Simulation summary

r²SCAN run on CuCrF5 in C2/c finished: energy of formation = -2.54 eV per atom
r2SCAN+rVV10 run on ThNI in Pmmn finished: energy of formation = -1.90 eV per atom
r²SCAN run on Zn₃Ni₂Zr in P6/mmm finished: shear modulus = 43 GPa, Young's modulus = 118 GPa
r²SCAN run on Cs3TaTe4 in R3c finished: net moment = 0.00 μB per atom
r²SCAN run on Zn₂IrLi in Fm3̄m finished: density = 10.26 g/cm³, cohesive energy = 3.28 eV/atom, states at Fermi level = 0.26 per eV per atom
r²SCAN run on AuRhHf in P4/nmm finished: energy of formation = -0.73 eV per atom
r²SCAN run on Mn₅CoN₄ in P4/mmm finished: net moment = 0.20 μB per atom
r2SCAN+rVV10 run on ScOCl in Pmmn finished: density = 2.90 g/cm³, energy above competing phases = 18 meV/atom, cohesive energy = 6.12 eV/atom
GGA-PBE run on Mn₂LiTeO₆ in Pc finished: theoretical least direct gap = 0.95 eV
r2SCAN+U run on MnCo₂Ni₃O₈ in R3̄m finished: volume = 10.0 Å³ per atom
r²SCAN run on Ga₅IrNi₂Mn₂ in P4/mmm finished: largest atomic moment = 3.31 μB, magnetisation = 0.00 T, size of the spin polarisation at Fermi level = 0.0 %, lead of parallel spins over the best other order = -2 meV per magnetic atom
GGA-PBE run on Si-V finished: density = 3.09 g/cm³, energy above competing phases = 305 meV/atom, cohesive energy = 4.25 eV/atom, states at Fermi level = 0.38 per eV per atom [experimental value: Si (Fd-3m): density = 2.3 g/cm³ (bulk), cohesive energy = 439 kJ/mol, or 4.55 eV per atom (standard atomisation enthalpy)]
r2SCANh run on CsMg2Se2Br in Pmc21 finished: theoretical band gap = 3.85 eV
r²SCAN run on NiHfB₂ in Pnma finished: energy of formation = -0.78 eV per atom
HSE run on PdPoF₄ in C2 finished: theoretical band gap = 1.46 eV
r2SCAN+rVV10 run on WAg₂S₄ in I4̄2m finished: volume = 23.9 Å³ per atom